Relaxed structures from a DFT study of Mo at the coincidence interface of Ru(0001) with N-terminated wurtzite AlN(000-1)

They can include metastable forms and reference structures, such as a clean host or a free molecule. Learned potentials proposed many of the starting structures, and made any amorphous part.

A periodic cell (Al36MoN36Ru83), relaxed in r2SCAN with the first 30 atoms held:
156
Lattice="8.1129 4.684 0 -8.1129 4.684 0 0 0 25.2926" pbc="T T T"
N 0.906 1.561 21.113
N -1.788 3.129 21.113
N 3.62 3.129 21.113
N -4.504 4.696 21.113
N 0.905 4.696 21.113
N 6.314 4.696 21.113
N -1.799 6.245 21.113
N 3.61 6.245 21.113
N 0.916 7.813 21.113
Al -2.707 1.585 21.735
Al 2.702 1.585 21.735
Al -5.381 3.128 21.735
Al 0.028 3.128 21.735
Al -2.707 4.673 21.735
Al 2.701 4.673 21.735
Al -0.002 6.269 21.735
Al -2.676 7.812 21.735
Al -0.003 9.357 21.735
Ru 0.454 0.797 24.233
Ru -3.598 3.129 24.205
Ru -0.901 3.12 24.233
Ru 1.81 3.129 24.205
Ru 4.508 3.12 24.233
Ru -4.94 5.469 24.233
Ru -2.25 5.481 24.233
Ru 0.469 5.469 24.233
Ru 3.159 5.481 24.233
Ru 5.878 5.469 24.233
Ru -0.894 7.813 24.205
Ru 1.803 7.804 24.233
Ru -0.893 1.567 1.021
Ru 1.833 1.574 1.011
Ru -4.958 3.887 1.017
Ru -2.261 3.928 1.017
Ru 0.452 3.887 1.012
Ru 3.147 3.927 1.012
Ru 5.86 3.888 1.017
Ru -3.597 6.251 1.022
Ru -0.871 6.256 1.016
Ru 1.812 6.251 1.022
Ru 4.538 6.256 1.017
Ru 0.444 8.611 1.017
Ru 0.465 0.796 3.13
Ru -3.597 3.13 3.135
Ru -0.9 3.129 3.13
Ru 1.811 3.13 3.149
Ru 4.506 3.129 3.129
Ru -4.947 5.465 3.13
Ru -2.24 5.479 3.133
Ru 0.463 5.464 3.129
Ru 3.168 5.478 3.131
Ru 5.872 5.464 3.132
Ru -0.893 7.814 3.135
Ru 1.803 7.813 3.132
Ru -0.892 1.567 5.284
Ru 1.811 1.569 5.276
Ru -4.951 3.908 5.276
Ru -2.247 3.911 5.276
Ru 0.458 3.909 5.275
Ru 3.161 3.91 5.275
Ru 5.868 3.91 5.274
Ru -3.598 6.252 5.285
Ru -0.894 6.253 5.275
Ru 1.81 6.25 5.285
Ru 4.517 6.252 5.277
Ru 0.458 8.592 5.275
Ru 0.45 0.78 7.414
Ru -3.598 3.13 7.419
Ru -0.881 3.127 7.415
Ru 1.811 3.13 7.437
Ru 4.527 3.125 7.413
Ru -4.953 5.483 7.414
Ru -2.251 5.464 7.422
Ru 0.458 5.483 7.413
Ru 3.156 5.462 7.415
Ru 5.866 5.48 7.421
Ru -0.893 7.814 7.427
Ru 1.82 7.811 7.421
Ru 1.772 1.587 9.536
Ru -4.943 3.945 9.538
Ru -2.219 3.887 9.539
Ru 0.496 3.935 9.536
Ru 3.167 3.867 9.536
Ru 5.871 3.943 9.54
Ru -0.923 6.24 9.541
Ru 4.483 6.242 9.54
Ru 0.486 8.574 9.541
Ru -0.884 1.57 9.552
Ru 1.809 6.243 9.553
Ru -3.603 6.258 9.553
Ru -3.599 3.133 11.541
Ru -0.894 7.817 11.549
Ru 0.376 0.662 11.608
Ru -0.731 3.115 11.578
Ru 4.668 3.117 11.608
Ru -2.322 5.34 11.599
Ru 3.073 5.338 11.579
Ru -5.019 5.619 11.579
Ru 0.393 5.61 11.609
Ru 5.793 5.607 11.6
Ru 1.966 7.81 11.598
Mo 1.809 3.133 12.082
N 0.011 0.018 13.698
N -2.677 1.547 13.683
N 2.682 1.629 13.653
N 0.075 3.124 13.653
N 5.404 3.125 13.699
N 2.674 4.633 13.653
N -2.69 4.717 13.682
N 0.016 6.242 13.7
N 2.685 7.806 13.683
Al -1.786 3.132 14.191
Al -4.508 4.697 14.191
Al 6.323 4.68 14.238
Al 3.612 6.241 14.191
Al -1.79 6.26 14.238
Al 0.898 7.813 14.237
Al 0.888 1.529 14.294
Al 3.657 3.13 14.294
Al 0.886 4.727 14.294
N -1.787 3.13 16.108
N -4.505 4.696 16.108
N 6.321 4.683 16.147
N 3.61 6.243 16.109
N -1.791 6.258 16.147
N 0.901 7.813 16.146
N 0.911 1.57 16.169
N 3.61 3.129 16.169
N 0.91 4.686 16.169
Al -2.696 1.568 16.702
Al -5.401 3.128 16.702
Al 0 3.128 16.741
Al -8.109 4.683 16.738
Al -2.697 4.69 16.702
Al 2.715 4.696 16.741
Al -5.397 6.245 16.741
Al 0.004 6.258 16.738
Al -2.689 7.812 16.738
N 0.007 0.004 18.632
N -2.699 1.571 18.61
N 2.713 1.566 18.631
N -5.397 3.128 18.61
N 0.006 3.128 18.631
N 5.418 3.129 18.632
N -2.699 4.686 18.61
N 2.713 4.691 18.631
N 0.007 6.253 18.632
Al 0.907 1.563 19.215
Al -1.797 3.129 19.211
Al 3.618 3.129 19.215
Al -4.499 4.688 19.211
Al 0.907 4.694 19.215
Al 6.314 4.696 19.212
Al -1.799 6.246 19.212
Al 3.614 6.253 19.211
Al 0.915 7.812 19.212

A periodic cell (Al36MoN36Ru83), relaxed in r2SCAN with the first 30 atoms held:
156
Lattice="8.1129 4.684 0 -8.1129 4.684 0 0 0 25.2926" pbc="T T T"
N 0.906 1.561 21.113
N -1.788 3.129 21.113
N 3.62 3.129 21.113
N -4.504 4.696 21.113
N 0.905 4.696 21.113
N 6.314 4.696 21.113
N -1.799 6.245 21.113
N 3.61 6.245 21.113
N 0.916 7.813 21.113
Al -2.707 1.585 21.735
Al 2.702 1.585 21.735
Al -5.381 3.128 21.735
Al 0.028 3.128 21.735
Al -2.707 4.673 21.735
Al 2.701 4.673 21.735
Al -0.002 6.269 21.735
Al -2.676 7.812 21.735
Al -0.003 9.357 21.735
Ru 0.454 0.797 24.233
Ru -3.598 3.129 24.205
Ru -0.901 3.12 24.233
Ru 1.81 3.129 24.205
Ru 4.508 3.12 24.233
Ru -4.94 5.469 24.233
Ru -2.25 5.481 24.233
Ru 0.469 5.469 24.233
Ru 3.159 5.481 24.233
Ru 5.878 5.469 24.233
Ru -0.894 7.813 24.205
Ru 1.803 7.804 24.233
Ru -0.893 1.564 1.02
Ru 1.831 1.569 1.017
Ru -4.959 3.886 1.016
Ru -2.262 3.925 1.016
Ru 0.449 3.886 1.016
Ru 3.147 3.925 1.016
Ru 5.858 3.886 1.016
Ru -3.599 6.249 1.02
Ru 1.81 6.249 1.019
Ru -0.873 6.253 1.015
Ru 4.536 6.253 1.016
Ru 0.442 8.609 1.017
Ru 0.462 0.787 3.139
Ru -3.6 3.125 3.135
Ru -0.902 3.126 3.131
Ru 1.808 3.125 3.135
Ru 4.506 3.126 3.131
Ru -4.949 5.457 3.132
Ru -2.242 5.471 3.132
Ru 0.459 5.459 3.131
Ru 3.167 5.472 3.132
Ru 5.868 5.457 3.132
Ru -0.897 7.809 3.135
Ru 1.802 7.809 3.13
Ru -0.897 1.56 5.271
Ru 1.806 1.558 5.274
Ru -4.954 3.902 5.274
Ru -2.25 3.902 5.274
Ru 0.454 3.901 5.275
Ru 3.16 3.902 5.273
Ru 5.862 3.902 5.274
Ru -3.601 6.244 5.269
Ru -0.898 6.242 5.273
Ru 1.807 6.243 5.268
Ru 4.511 6.243 5.274
Ru 0.455 8.585 5.277
Ru 0.447 0.77 7.427
Ru -3.601 3.118 7.425
Ru -0.886 3.12 7.411
Ru 1.803 3.126 7.412
Ru 4.518 3.115 7.423
Ru -4.95 5.459 7.415
Ru -2.256 5.455 7.416
Ru 0.455 5.47 7.42
Ru 3.152 5.456 7.418
Ru 5.86 5.461 7.415
Ru -0.904 7.803 7.414
Ru 1.823 7.799 7.411
Ru 1.78 1.545 9.521
Ru -4.948 3.932 9.547
Ru -2.224 3.876 9.539
Ru 0.459 3.923 9.541
Ru 3.181 3.878 9.539
Ru 5.868 3.928 9.547
Ru -0.926 6.224 9.536
Ru 4.479 6.228 9.539
Ru 0.475 8.57 9.55
Ru -0.894 1.55 9.556
Ru -3.599 6.239 9.556
Ru 1.808 6.236 9.555
Ru 1.8 3.108 11.548
Ru -3.591 3.118 11.55
Ru -0.743 3.112 11.61
Ru 4.648 3.113 11.611
Ru -2.329 5.326 11.612
Ru 3.077 5.323 11.617
Ru -5.033 5.585 11.603
Ru 0.384 5.586 11.603
Ru 5.781 5.579 11.612
Ru -0.918 7.781 11.555
Ru 1.974 7.786 11.61
Mo 0.366 0.604 11.661
N 0.018 0.055 13.706
N -2.693 1.556 13.686
N -0.014 3.123 13.7
N 5.394 3.128 13.689
N -2.701 4.71 13.686
N 2.71 4.711 13.69
N -5.41 6.242 13.694
N 0.01 6.25 13.68
N 2.685 7.809 13.693
Al -1.809 3.132 14.238
Al 3.6 3.134 14.237
Al -4.509 4.687 14.236
Al 0.902 4.693 14.235
Al 6.31 4.69 14.245
Al -1.8 6.258 14.238
Al 3.61 6.258 14.24
Al 0.898 7.82 14.241
Al 0.914 1.601 14.302
N -1.807 3.132 16.147
N 3.602 3.131 16.146
N -4.504 4.688 16.146
N 0.905 4.689 16.144
N 6.314 4.688 16.149
N -1.798 6.258 16.145
N 3.611 6.258 16.147
N 0.897 7.817 16.147
N 0.908 1.578 16.18
Al 0 0.007 16.735
Al -2.702 1.569 16.727
Al 2.715 1.568 16.737
Al -5.408 3.131 16.725
Al -0.004 3.139 16.736
Al 5.408 3.13 16.725
Al -2.702 4.694 16.725
Al 2.707 4.694 16.725
Al 0.003 6.253 16.726
N 0.003 0.006 18.633
N -2.7 1.57 18.628
N 2.711 1.569 18.633
N -5.404 3.13 18.627
N 0.004 3.133 18.633
N 5.414 3.13 18.627
N -2.701 4.691 18.627
N 2.708 4.691 18.627
N 0.004 6.254 18.627
Al 0.905 1.567 19.21
Al -1.797 3.131 19.211
Al 3.614 3.131 19.211
Al -4.503 4.692 19.211
Al 0.905 4.695 19.211
Al 6.312 4.694 19.211
Al -1.8 6.25 19.209
Al 3.609 6.25 19.209
Al 0.909 7.813 19.21

A periodic cell (Al36MoN36Ru83), relaxed in r2SCAN with the first 30 atoms held:
156
Lattice="8.1129 4.684 0 -8.1129 4.684 0 0 0 25.2926" pbc="T T T"
N 0.906 1.561 21.113
N -1.788 3.129 21.113
N 3.62 3.129 21.113
N -4.504 4.696 21.113
N 0.905 4.696 21.113
N 6.314 4.696 21.113
N -1.799 6.245 21.113
N 3.61 6.245 21.113
N 0.916 7.813 21.113
Al -2.707 1.585 21.735
Al 2.702 1.585 21.735
Al -5.381 3.128 21.735
Al 0.028 3.128 21.735
Al -2.707 4.673 21.735
Al 2.701 4.673 21.735
Al -0.002 6.269 21.735
Al -2.676 7.812 21.735
Al -0.003 9.357 21.735
Ru 0.454 0.797 24.233
Ru -3.598 3.129 24.205
Ru -0.901 3.12 24.233
Ru 1.81 3.129 24.205
Ru 4.508 3.12 24.233
Ru -4.94 5.469 24.233
Ru -2.25 5.481 24.233
Ru 0.469 5.469 24.233
Ru 3.159 5.481 24.233
Ru 5.878 5.469 24.233
Ru -0.894 7.813 24.205
Ru 1.803 7.804 24.233
Ru -0.891 1.569 1.021
Ru 1.836 1.573 1.016
Ru -4.955 3.89 1.018
Ru -2.257 3.929 1.02
Ru 0.453 3.89 1.018
Ru 3.151 3.929 1.017
Ru 5.862 3.89 1.017
Ru -3.595 6.252 1.021
Ru -0.868 6.257 1.017
Ru 1.814 6.253 1.02
Ru 4.54 6.257 1.017
Ru 0.447 8.613 1.017
Ru 0.471 0.796 3.133
Ru -3.591 3.133 3.141
Ru -0.895 3.133 3.137
Ru 1.819 3.133 3.136
Ru 4.513 3.134 3.132
Ru -4.94 5.467 3.135
Ru -2.234 5.48 3.138
Ru 0.466 5.467 3.134
Ru 3.175 5.48 3.133
Ru 5.876 5.468 3.135
Ru -0.886 7.817 3.136
Ru 1.809 7.817 3.132
Ru -0.888 1.566 5.266
Ru 1.818 1.571 5.276
Ru -4.946 3.918 5.271
Ru -2.238 3.914 5.291
Ru 0.47 3.919 5.269
Ru 3.171 3.914 5.278
Ru 5.874 3.914 5.275
Ru 4.524 6.25 5.272
Ru -3.595 6.256 5.267
Ru -0.881 6.255 5.272
Ru 1.819 6.256 5.272
Ru 0.467 8.598 5.277
Ru 0.466 0.791 7.424
Ru -3.593 3.133 7.423
Ru -0.868 3.128 7.418
Ru 1.821 3.133 7.426
Ru 4.537 3.132 7.424
Ru -4.936 5.484 7.425
Ru -2.24 5.481 7.424
Ru 0.471 5.484 7.424
Ru 3.167 5.475 7.425
Ru 5.88 5.488 7.424
Ru -0.884 7.821 7.425
Ru 1.832 7.814 7.425
Ru 1.798 1.564 9.546
Ru 3.201 3.896 9.547
Ru 5.886 3.948 9.544
Ru 0.488 3.952 9.548
Ru -0.896 6.253 9.545
Ru 0.5 8.58 9.547
Ru -0.881 1.562 9.563
Mo -2.21 3.897 9.572
Ru -4.94 3.952 9.552
Ru 4.503 6.238 9.552
Ru -3.593 6.263 9.566
Ru 1.824 6.261 9.564
Ru 0.402 0.666 11.615
Ru -3.576 3.141 11.576
Ru -0.702 3.11 11.629
Ru 1.841 3.135 11.561
Ru 4.68 3.138 11.614
Ru -2.299 5.368 11.625
Ru 3.1 5.353 11.611
Ru -5.002 5.603 11.618
Ru 0.396 5.601 11.616
Ru 5.811 5.611 11.62
Ru -0.874 7.822 11.556
Ru 1.971 7.81 11.623
N -0.003 0.018 13.684
N -0.025 3.122 13.718
N 5.384 3.116 13.691
N -2.711 4.691 13.682
N 2.702 4.699 13.681
N -5.402 6.231 13.688
N 0.003 6.23 13.69
N 5.415 6.232 13.689
N 2.67 7.8 13.698
Al 0.899 1.567 14.244
Al -1.814 3.123 14.243
Al 3.594 3.123 14.24
Al -4.515 4.674 14.242
Al 0.897 4.679 14.247
Al 6.304 4.676 14.241
Al -1.81 6.244 14.24
Al 3.601 6.25 14.24
Al 0.883 7.807 14.244
N 0.903 1.565 16.149
N 3.596 3.125 16.147
N -4.509 4.679 16.148
N 6.309 4.68 16.147
N -1.804 6.248 16.146
N 3.606 6.25 16.146
N 0.889 7.809 16.15
N -1.814 3.124 16.151
N 0.903 4.683 16.152
Al -0.003 0.003 16.728
Al 2.703 1.561 16.727
Al -0.005 3.124 16.723
Al 5.404 3.123 16.724
Al -2.708 4.686 16.727
Al 2.703 4.687 16.728
Al -0.003 6.245 16.727
Al 5.407 6.245 16.726
Al 2.698 7.807 16.724
N 0.001 0.003 18.629
N -2.703 1.565 18.628
N 2.706 1.565 18.628
N -5.407 3.125 18.627
N 0.003 3.126 18.627
N 5.411 3.125 18.627
N -2.704 4.687 18.629
N 2.706 4.686 18.629
N 0 6.249 18.629
Al 0.902 1.563 19.208
Al -1.798 3.126 19.208
Al 3.611 3.126 19.209
Al -4.507 4.689 19.209
Al 0.902 4.689 19.208
Al 6.311 4.689 19.209
Al -1.802 6.246 19.209
Al 3.607 6.246 19.209
Al 0.906 7.81 19.208

A periodic cell (Al36MoN36Ru83), relaxed in r2SCAN with the first 30 atoms held:
156
Lattice="8.1129 4.684 0 -8.1129 4.684 0 0 0 25.2926" pbc="T T T"
N 0.906 1.561 21.113
N -1.788 3.129 21.113
N 3.62 3.129 21.113
N -4.504 4.696 21.113
N 0.905 4.696 21.113
N 6.314 4.696 21.113
N -1.799 6.245 21.113
N 3.61 6.245 21.113
N 0.916 7.813 21.113
Al -2.707 1.585 21.735
Al 2.702 1.585 21.735
Al -5.381 3.128 21.735
Al 0.028 3.128 21.735
Al -2.707 4.673 21.735
Al 2.701 4.673 21.735
Al -0.002 6.269 21.735
Al -2.676 7.812 21.735
Al -0.003 9.357 21.735
Ru 0.454 0.797 24.233
Ru -3.598 3.129 24.205
Ru -0.901 3.12 24.233
Ru 1.81 3.129 24.205
Ru 4.508 3.12 24.233
Ru -4.94 5.469 24.233
Ru -2.25 5.481 24.233
Ru 0.469 5.469 24.233
Ru 3.159 5.481 24.233
Ru 5.878 5.469 24.233
Ru -0.894 7.813 24.205
Ru 1.803 7.804 24.233
Ru -0.893 1.568 1.024
Ru 1.833 1.573 1.017
Ru -4.958 3.889 1.017
Ru -2.26 3.927 1.018
Ru 0.451 3.889 1.018
Ru 3.149 3.928 1.017
Ru 5.86 3.889 1.018
Ru -3.597 6.252 1.02
Ru -0.871 6.256 1.016
Ru 1.811 6.252 1.021
Ru 4.538 6.257 1.017
Ru 0.444 8.612 1.017
Ru 0.465 0.794 3.138
Ru -3.595 3.13 3.139
Ru -0.899 3.13 3.137
Ru 1.812 3.13 3.138
Ru 4.509 3.13 3.132
Ru -4.945 5.465 3.132
Ru -2.239 5.479 3.133
Ru 0.463 5.466 3.132
Ru 3.169 5.478 3.133
Ru 5.871 5.466 3.138
Ru -0.892 7.816 3.139
Ru 1.805 7.814 3.132
Ru -0.893 1.569 5.288
Ru 1.814 1.571 5.272
Ru -4.952 3.911 5.275
Ru -2.249 3.911 5.272
Ru 0.463 3.913 5.27
Ru 3.164 3.911 5.276
Ru 5.868 3.907 5.271
Ru -3.598 6.253 5.272
Ru -0.893 6.251 5.276
Ru 1.811 6.252 5.272
Ru 4.511 6.255 5.271
Ru 0.458 8.59 5.271
Ru 0.461 0.783 7.42
Ru -3.595 3.129 7.424
Ru -0.886 3.134 7.419
Ru 1.809 3.13 7.425
Ru 4.522 3.129 7.423
Ru -4.949 5.478 7.423
Ru -2.248 5.47 7.423
Ru 0.459 5.482 7.426
Ru 3.158 5.468 7.426
Ru 5.864 5.477 7.42
Ru -0.891 7.817 7.424
Ru 1.821 7.812 7.425
Ru 1.794 1.567 9.545
Ru -4.941 3.94 9.543
Ru -2.234 3.897 9.544
Ru 3.183 3.891 9.545
Ru 5.875 3.928 9.543
Ru -0.92 6.247 9.545
Mo -0.893 1.57 9.609
Ru 0.472 3.946 9.551
Ru 4.481 6.248 9.553
Ru -3.597 6.254 9.562
Ru 1.812 6.254 9.567
Ru 0.481 8.568 9.552
Ru 0.418 0.663 11.629
Ru -3.587 3.129 11.565
Ru 1.801 3.128 11.565
Ru 4.656 3.125 11.61
Ru -0.761 3.156 11.629
Ru 3.082 5.342 11.615
Ru -2.317 5.356 11.611
Ru -5.013 5.597 11.613
Ru 0.387 5.612 11.616
Ru 5.78 5.575 11.631
Ru -0.894 7.83 11.565
Ru 1.968 7.809 11.613
N 0.003 0.018 13.693
N -2.681 1.559 13.696
N -0.004 3.114 13.695
N 5.399 3.122 13.686
N -2.691 4.702 13.684
N 2.719 4.706 13.689
N -5.391 6.234 13.687
N 0.02 6.231 13.691
N 2.691 7.806 13.69
Al 0.912 1.565 14.249
Al -1.798 3.127 14.248
Al 3.607 3.126 14.239
Al -4.498 4.68 14.239
Al 0.912 4.678 14.241
Al 6.316 4.683 14.249
Al -1.792 6.253 14.239
Al 3.618 6.255 14.241
Al 0.9 7.81 14.24
N 3.607 3.126 16.146
N -4.497 4.682 16.146
N 0.912 4.681 16.148
N -1.793 6.253 16.146
N 3.616 6.254 16.148
N 0.902 7.81 16.147
N 0.913 1.567 16.152
N -1.799 3.129 16.152
N 6.317 4.683 16.152
Al 0.007 0.004 16.728
Al -2.697 1.565 16.727
Al -5.404 3.126 16.725
Al 0.007 3.126 16.727
Al 5.413 3.125 16.727
Al -2.696 4.69 16.727
Al 2.713 4.689 16.725
Al -5.399 6.247 16.726
Al 0.009 6.247 16.725
N 0.007 0.003 18.629
N -2.697 1.567 18.629
N 2.712 1.566 18.628
N -5.401 3.127 18.627
N 0.009 3.127 18.629
N 5.416 3.127 18.628
N -2.697 4.688 18.628
N 2.712 4.688 18.628
N 0.007 6.25 18.627
Al 0.908 1.563 19.209
Al -1.792 3.128 19.209
Al 3.616 3.127 19.209
Al -4.501 4.691 19.209
Al 0.908 4.691 19.208
Al 6.316 4.691 19.209
Al -1.797 6.248 19.209
Al 3.612 6.248 19.208
Al 0.912 7.811 19.208

A slab (Al36MoN36Ru84, net moment 1.6 μB), relaxed in r2SCAN with the first 30 atoms held:
157
Lattice="8.1129 4.684 0 -8.1129 4.684 0 0 0 36.14" pbc="T T F"
N 0.907 1.561 13.848
N -1.787 3.129 13.848
N 3.621 3.129 13.848
N -4.502 4.696 13.848
N 0.906 4.696 13.848
N 6.315 4.696 13.848
N -1.798 6.245 13.848
N 3.611 6.245 13.848
N 0.917 7.813 13.848
Al -2.706 1.585 14.47
Al 2.703 1.585 14.47
Al -5.38 3.128 14.47
Al 0.029 3.128 14.47
Al -2.706 4.672 14.47
Al 2.702 4.672 14.47
Al -0.001 6.269 14.47
Al -2.675 7.812 14.47
Al -0.002 9.356 14.47
Ru -3.597 3.128 16.94
Ru 1.811 3.128 16.94
Ru -0.893 7.812 16.94
Ru 0.455 0.797 16.967
Ru -0.9 3.12 16.967
Ru 4.509 3.12 16.967
Ru -4.939 5.469 16.967
Ru -2.249 5.481 16.967
Ru 0.47 5.468 16.967
Ru 3.16 5.481 16.967
Ru 5.879 5.468 16.967
Ru 1.804 7.804 16.967
Mo -6.301 4.689 5.461
N -5.478 3.264 6.304
N -7.947 4.689 6.304
N -5.478 6.115 6.304
N -2.686 1.585 6.545
N -0.003 3.149 6.529
N -2.672 4.689 6.53
N 2.693 4.69 6.543
N -0.003 6.23 6.53
N -2.686 7.795 6.544
Al -1.782 3.148 6.908
Al 3.659 3.207 6.914
Al 0.888 4.69 6.908
Al 6.229 4.69 6.915
Al -1.783 6.231 6.909
Al 3.659 6.173 6.914
Al 0.811 1.739 7.134
Al -4.3 4.69 7.135
Al 0.811 7.64 7.134
N -1.792 3.131 8.938
N 3.593 3.09 8.863
N 0.907 4.69 8.938
N 6.362 4.69 8.863
N -1.793 6.248 8.938
N 3.593 6.289 8.863
N 0.921 1.547 8.956
N -4.521 4.69 8.957
N 0.922 7.832 8.956
Al -2.691 1.577 9.388
Al 2.702 4.689 9.386
Al -2.69 7.803 9.388
Al -0.004 0.005 9.513
Al 2.719 1.579 9.513
Al -5.393 3.118 9.513
Al -0.008 3.158 9.455
Al -2.662 4.689 9.455
Al -0.009 6.222 9.455
N -2.702 1.56 11.348
N 5.414 3.137 11.348
N 2.722 4.688 11.347
N 0.006 0.004 11.401
N 2.713 1.571 11.401
N -5.397 3.127 11.401
N 0.013 3.124 11.384
N -2.701 4.688 11.384
N 0.01 6.257 11.384
Al 0.905 1.571 11.943
Al -1.795 3.121 11.91
Al 3.625 3.141 11.922
Al -4.493 4.693 11.943
Al 0.917 4.693 11.91
Al 6.302 4.693 11.922
Al 3.62 6.235 11.922
Al -1.8 6.256 11.91
Al 0.91 7.806 11.943
Ru -0.892 1.567 19.045
Ru 1.835 1.571 19.042
Ru -4.957 3.888 19.042
Ru -2.259 3.928 19.042
Ru 0.452 3.888 19.043
Ru 3.149 3.928 19.042
Ru 5.861 3.888 19.043
Ru -3.596 6.251 19.045
Ru -0.869 6.255 19.042
Ru 1.812 6.251 19.045
Ru 4.539 6.255 19.042
Ru 0.445 8.611 19.042
Ru 0.465 0.794 21.161
Ru -3.597 3.128 21.162
Ru -0.903 3.129 21.161
Ru 1.812 3.128 21.162
Ru 4.506 3.129 21.161
Ru -4.946 5.462 21.161
Ru -2.239 5.478 21.161
Ru 0.463 5.462 21.161
Ru 3.17 5.478 21.161
Ru 5.871 5.462 21.161
Ru -0.893 7.812 21.162
Ru 1.802 7.813 21.16
Ru -0.893 1.566 23.307
Ru 1.813 1.567 23.308
Ru -4.951 3.907 23.307
Ru -2.247 3.91 23.308
Ru 0.458 3.907 23.307
Ru 3.162 3.91 23.308
Ru 5.867 3.907 23.307
Ru -3.598 6.25 23.307
Ru -0.892 6.251 23.308
Ru 1.811 6.25 23.307
Ru 4.517 6.251 23.308
Ru 0.458 8.594 23.308
Ru 0.459 0.785 25.447
Ru -3.597 3.128 25.447
Ru -0.891 3.128 25.447
Ru 1.811 3.128 25.447
Ru 4.517 3.128 25.447
Ru -4.95 5.471 25.447
Ru -2.246 5.469 25.447
Ru 0.459 5.471 25.447
Ru 3.163 5.469 25.447
Ru 5.867 5.471 25.447
Ru -0.893 7.812 25.447
Ru 1.813 7.812 25.447
Ru -0.891 1.568 27.58
Ru 1.814 1.568 27.581
Ru -4.947 3.91 27.581
Ru -2.243 3.91 27.581
Ru 0.462 3.91 27.581
Ru 3.166 3.91 27.581
Ru 5.871 3.91 27.581
Ru -3.595 6.252 27.58
Ru -0.89 6.252 27.581
Ru 1.814 6.252 27.58
Ru 4.519 6.252 27.581
Ru 0.462 8.594 27.581
Ru 0.463 0.788 29.626
Ru -3.595 3.13 29.626
Ru -0.89 3.13 29.626
Ru 1.814 3.13 29.626
Ru 4.518 3.13 29.626
Ru -4.946 5.471 29.626
Ru -2.241 5.472 29.626
Ru 0.462 5.471 29.626
Ru 3.167 5.472 29.626
Ru 5.871 5.471 29.626
Ru -0.89 7.814 29.626
Ru 1.814 7.814 29.626
